First-principles data

| Formula | Symmetry | Case | Method | Remark | Result |
|---|---|---|---|---|---|
| MgV2Rh3 | P4/mmm, tetragonal | - | DFT-r2SCAN | - | density of electronic states g(E) within roughly 0.2 eV on either side of the Fermi level 1.075 states/eV per atom |
| V4CrMn(110) surface | P4/mmm, tetragonal | slab thickness = 6.1 Å | DFT-PBEsol | - | work function 4.83 eV |
| PdSbF6 | Fm-3m, cubic | Pd_i^{0} center, 32-atom cell, chemical potentials of the pure elements | r2SCAN+SOC | - | energy of formation 2.82 eV |
| BaPdGe3(100) surface | I4mm, tetragonal | slab thickness = 6.8 Å | DFT-r2SCAN | - | density of electronic states g(E) within roughly 0.2 eV on either side of the Fermi level 0.456 states/eV per atom |
| RuRhCoAl3 | P3m1, trigonal | - | DFT-r2SCAN | - | density of electronic states g(E) within roughly 0.4 eV on either side of the Fermi level 0.247 states/eV per atom |
| MgCuInTe3 | Cm | (010) surface, 4.4 Å film | DFT-HSE06 | - | calculated direct gap Eg,dir 2.319 eV |
| CaY2Cu | P4/mmm, tetragonal | Zn_Cu center, 1-in-8 replacement | r2SCAN+SOC | - | density of electronic states g(E) within roughly 0.4 eV on either side of the Fermi level 1.033 states/eV per atom |
| Zr8C3N2 | C2/m | P substituting for C (site 2 of 2), 1 in 6 | DFT-HSE06 | - | substitution energy 0.78 eV |
| Sr2CdAsSb | Cmc2_1, orthorhombic | Sn_Sb center, 1-in-6 replacement | DFT-PBEsol | doubtful | substitution energy 1.17 eV |
| BaYPt2P2 | P-3m1 | - | r2SCAN+D3(BJ)-ATM+SOC | - | V/N 21.3 Å³/atom |
| Sc2PBi | P6_3/mmc, hexagonal | - | DFT-r2SCAN | - | V/N 22.6 Å³/atom |
| Mg4Au5Cu | P4/mmm, tetragonal | - | LDA+SOC | - | density of electronic states g(E) within roughly 0.4 eV on either side of the Fermi level 0.281 states/eV per atom |